DFT results

[transition-state theory on PBEsol] a single Cu adatom at a B step (with a triangular microfacet) of Pt(111) (remark: the same calculation in r2SCAN+rVV10 missed its lab check on barriers): per-path rate constant for hopping along the foot of the step at 25 °C = 6.9e+06 s⁻¹, per-path rate constant for hopping along the foot of the step at 100 °C = 8.7e+07 s⁻¹, per-path rate constant for hopping along the foot of the step at 250 °C = 1.6e+09 s⁻¹, per-path rate constant for hopping along the foot of the step at 400 °C = 7.7e+09 s⁻¹
[RPBE//rev-vdW-DF2] CH2C(O)CC(C)O adsorbed on Mo(110) (remark: the same calculation in rev-vdW-DF2 missed its lab check): formation energy relative to CH4(g), H2O(g) and H2(g) = 6.98 eV
[B3LYP-D4/C-PCM] first intermediate in the aqueous cleavage of the Si-Si bond of Si(SiH3)(OH)2-SiH3 (a cluster model of silicon) by water (helped by F⁻), 3 further explicit waters, etchant at 1 mol/L, associative path; at this point: adduct: Si–Si distance to the leaving group = 2.370 Å
[LAK on r²SCAN geometries] amorphous phase of InGaZnO4 (3 K/ps quench), Zn atom (bonded to 4 O; 3.53 Å from the defect) at interstitial H (charge -1; as a hydroxyl; nearest metals Ga at 2.4 Å, In at 2.5 Å, Zn at 2.6 Å, In at 2.6 Å and Ga at 3.5 Å) (remark: such values missed their lab check; a learned potential made the glass; metals trap two of the electrons, and in HSE06 such forms are almost never as stable as charge +1; includes a lasting rearrangement of the glass): nuclear quadrupole coupling constant C_Q of ⁶⁷Zn = -24.8 MHz
[r²SCAN+rVV10] amorphous SiO2 with a surface OH density of 4.1 nm⁻², etch step (*O)SiF3 + CH3F(g) → *OCH3 + SiF4(g) (CH3F breaking the last Si-O back bond; once the site has reacted with 2 HF), Si site with initial Si-F bond lengths of 1.56, 1.57 and 1.57 Å and Si-O of 1.60 Å, cleavage of the 1.60 Å bond, 1.45 nm² surface cell (remark: one patch of a glass that a learned potential made; one site of one small amorphous model; the surface is metastable, as it has a lower form; charges from the smooth valence density): QTAIM charge of the reacting Si atom in the transition state = 3.30 e, QTAIM charge of the reacting O atom in the transition state = -1.52 e, QTAIM charge of the reacting C atom in the transition state = 0.05 e, QTAIM charge of the reacting F atom in the transition state = -0.76 e
[PBEsol] Si vacancy on the Si-terminated (110) surface of FeB-type TiSi, terminating atoms displaced, lowest energy found at the periodicity of the truncated bulk (remark: not checked against measurements; uses lower magnetic states in which it wasn't relaxed; this form of the face wouldn't be stable in equilibrium): effective formation energy (stoichiometric bulk reference, 300 °C) = 0.18 eV
[PBE0-D3(BJ)//ωB97X-D3(BJ)] the gas-phase dissociative electron attachment e⁻ + BiCl3 → BiCl2 + Cl⁻ (remark: not checked against measurements): thermodynamic energy threshold E_thr at 0 K = -0.43 eV
[RPBE on rescaled rev-vdW-DF2 geometries] Ti(0001) slab with a single W-for-Ti substitution at 2.2 Å depth (remark: the same calculation in rev-vdW-DF2 missed its lab check on pure metals; magnetic, but relaxed without spin; reference state: magnetic, but relaxed without spin): E_seg (vs. equivalent site 4.5 Å deep, negative when this site is preferred) = -0.06 eV
[rev-vdW-DF2] N(CH3)2 on Al-terminated Al3Ta(110): total net Bader charge summed over the adsorbate atoms = -0.92 e, work-function difference between the surface with and without the adsorbate, one adsorbate per 1.4 nm² = -0.26 eV, maximum harmonic vibrational wavenumber of the adsorbate = 2997 cm⁻¹
[PBEsol] tetragonal HfO2 (P42/nmc) whose cation sites are 12.5% Al and 6.25% Ce and whose O sites are 3.12% vacant for charge compensation, fully relaxed Hf26Al4Ce2O62 supercell, one special quasi-random structure (remark: not checked against measurements; the tetragonal cell is distorted, and is tetragonal only on average): theoretical energy band gap (counting any defect levels) = 1.96 eV
[transition-state theory on rev-vdW-DF2//r²SCAN+rVV10] amorphous Al2O3 with 7.2 OH/nm², reaction [C2H3O2]* + MoCl5 → Cl* + [C2H3O2]MoCl4* at a full inhibitor layer of acetic acid (bound by AcOH + OH* → C2H3O2* + H2O; 5.4 per nm²), surface cell area 1.11 nm², p = 10 Pa (remark: not checked against measurements; an unconfirmed saddle; one patch of a glass that a learned potential made; other bonds change too; the product can fall back, so it assumes a further step that takes 1 s; the reference layer relaxed to a lower form; the slab has a lower form; with estimated vibrations): log₁₀ of the net reaction rate per surface site (s⁻¹) at 250 °C, side reactions ignored = -16.5, log₁₀ of the net reaction rate per surface site (s⁻¹) at 400 °C, side reactions ignored = -16.3, log₁₀ of the net reaction rate per surface site (s⁻¹) at 550 °C, side reactions ignored = -16.2
[r²SCAN-D4/SMD//B3LYP-D4] cleavage of the Ge–Ge bond in the Ge cluster model GeF3-GeH3 by aqueous OH⁻, 1 M etchant, 3 more waters treated explicitly, associative channel (remark: this method missed its lab check; the change with temperature is unreliable; ωB97M-V's barriers for Ge and SiGe are far above those from measured etch rates): log10 of the Eyring rate constant per bond (s⁻¹) at 80 °C and 1 M etchant = -5.8